{"compound": "NbPb2TiO6", "space_group": "Pmm2, No. 25", "method": "DFT (PBEsol)", "V/N [Å^3/atom]": 13}
{"compound": "HgSnS2", "space_group": "R3m, No. 160", "method": "rev-vdW-DF2", "remark": "without LO-TO splitting", "highest Γ-point phonon frequency [1/cm]": 293}